{"formula": "Hg4SSe2Te", "sg": "Pmm2", "case": "Al at the Hg position (next to 2 Se and 2 Te), site fraction 1/16", "xc": "HSE", "calculated ε(lowest unoccupied) − ε(highest occupied) [eV]": 0.000}
{"formula": "AlAs2Ga2Sb", "sg": "Pm", "case": "neutral As vacancy defect (site 4 of 4), periodic cell with 24 atoms", "xc": "GGA-PBEsol", "calculated ε(lowest unoccupied) − ε(highest occupied) [eV]": 0.000}
{"formula": "InGa5As3Sb3", "sg": "Pmm2", "case": "neutral Sb vacancy (site 1 of 3), 24-atom cell", "xc": "r²SCAN", "calculated ε(lowest unoccupied) − ε(highest occupied) [eV]": 0.000}
{"formula": "mercury zinc telluride (Hg5Zn3Te8)", "sg": "P1", "xc": "TM", "remark": "doubtful: the k-points may have missed a band edge, or a crossing of bands", "calculated ε(lowest unoccupied) − ε(highest occupied) [eV]": 0.043}
{"formula": "rhombohedral perovskite GaLaO3", "case": "P at the O position, 4.17% P substitution", "xc": "HSE", "remark": "doubtful", "calculated ε(lowest unoccupied) − ε(highest occupied) [eV]": 1.222}
{"formula": "In15NiSe16", "sg": "P3m1", "xc": "HSE", "calculated ε(lowest unoccupied) − ε(highest occupied) [eV]": 0.022, "largest single-site spin moment (m_max) [Bohr magnetons]": 1.591}
{"formula": "open-framework Si (Si24)", "sg": "Cmcm", "case": "Be substituting for Si (site 2 of 3), 2.78% Be", "xc": "HSE", "calculated ε(lowest unoccupied) − ε(highest occupied) [eV]": 0.000}
{"formula": "Ni3V2O8", "sg": "Cmce", "case": "Ru substituting for V, 1 in 4", "xc": "GGA-PBEsol", "remark": "doubtful", "calculated ε(lowest unoccupied) − ε(highest occupied) [eV]": 0.000}
{"formula": "B2Li2S5", "sg": "Cmcm", "case": "Bi at the S position (site 1 of 3), site fraction 1/30", "xc": "r²SCAN", "calculated ε(lowest unoccupied) − ε(highest occupied) [eV]": 0.917}
{"formula": "Sc2I3", "sg": "C2/m", "case": "neutral Sc vacancy (4-fold site), 30-atom cell", "xc": "rVV10", "calculated ε(lowest unoccupied) − ε(highest occupied) [eV]": 0.100}
{"formula": "GeMgP2", "sg": "P-4m2", "case": "neutral P vacancy defect, periodic cell with 32 atoms", "xc": "optB88-vdW", "calculated ε(lowest unoccupied) − ε(highest occupied) [eV]": 0.000}
{"formula": "SbTe", "sg": "P-3m1", "case": "Li at the Sb position (site 2 of 3), site fraction 1/24", "xc": "HSE06+D3(BJ)", "calculated ε(lowest unoccupied) − ε(highest occupied) [eV]": 0.000}
{"formula": "Sn7SiGe8", "sg": "P1", "case": "Sb substituting for Ge (site 2 of 8), 1 in 16", "xc": "HSE", "calculated ε(lowest unoccupied) − ε(highest occupied) [eV]": 0.000}
{"formula": "Ta2NbVN4", "sg": "P-6m2", "case": "B substituting for N (next to 3 Ta and 3 V), 1 in 16", "xc": "WC", "calculated ε(lowest unoccupied) − ε(highest occupied) [eV]": 0.000}
{"formula": "zirconium molybdenum oxide (ZrMoO5)", "sg": "C2/c", "case": "N at the O position (site 2 of 3), 10% N substitution", "xc": "SCAN0", "calculated ε(lowest unoccupied) − ε(highest occupied) [eV]": 3.205, "total magnetic moment per cell [Bohr magnetons]": 1, "largest single-site spin moment (m_max) [Bohr magnetons]": 0.397}
{"formula": "Al4GaPSb4", "sg": "Cm", "case": "neutral Al antisite on the Sb site (next to 3 Al and 1 Ga), periodic cell with 30 atoms", "xc": "HSE", "remark": "doubtful: the moment doesn't fit the electron count, so bands are partly filled on this k-mesh", "calculated ε(lowest unoccupied) − ε(highest occupied) [eV]": 0.000, "total magnetic moment per cell [Bohr magnetons]": 0.750, "largest single-site spin moment (m_max) [Bohr magnetons]": 0.054}
{"formula": "As3Ga6NP2", "sg": "Pm", "case": "C at the N position, site fraction 1/4", "xc": "GGA-PBEsol", "calculated ε(lowest unoccupied) − ε(highest occupied) [eV]": 0.000}
{"formula": "CdCu2GeSe4", "sg": "Pc", "xc": "HISS", "calculated ε(lowest unoccupied) − ε(highest occupied) [eV]": 1.326}
{"formula": "sodium yttrium cobalt oxide (NaYCo4O8)", "sg": "F-43m", "case": "neutral Co vacancy defect, periodic cell with 28 atoms", "xc": "GGA-PBEsol", "remark": "doubtful: a reported test of magnetic order or of stability may not show what is said of it", "calculated ε(lowest unoccupied) − ε(highest occupied) [eV]": 0.000}
{"formula": "SnPtS2Se2", "sg": "C2", "case": "In substituting for Sn, 1 in 4", "xc": "GGA-PBEsol", "calculated ε(lowest unoccupied) − ε(highest occupied) [eV]": 0.000}
{"formula": "HfSe3TeZr", "sg": "Pm", "case": "neutral Te vacancy defect (next to 2 Hf and 1 Zr), periodic cell with 24 atoms", "xc": "r2SCAN+D3(BJ)", "remark": "doubtful: the moment doesn't fit the electron count, so bands are partly filled on this k-mesh", "calculated ε(lowest unoccupied) − ε(highest occupied) [eV]": 0.000}
{"formula": "RbHgSbSe3", "sg": "P21/c", "case": "Al substituting for Hg, 1 in 4", "xc": "HSE", "calculated ε(lowest unoccupied) − ε(highest occupied) [eV]": 0.000}
{"formula": "kesterite Cu2S4SnZn", "xc": "GGA-PBEsol", "calculated ε(lowest unoccupied) − ε(highest occupied) [eV]": 0.142}
{"formula": "zinc-blende HgSe", "case": "Sn at the Se position, 25% Sn substitution", "xc": "HSE", "remark": "doubtful: the moment doesn't fit the electron count, so bands are partly filled on this k-mesh", "calculated ε(lowest unoccupied) − ε(highest occupied) [eV]": 0.000, "total magnetic moment per cell [Bohr magnetons]": 1.183, "largest single-site spin moment (m_max) [Bohr magnetons]": 0.269}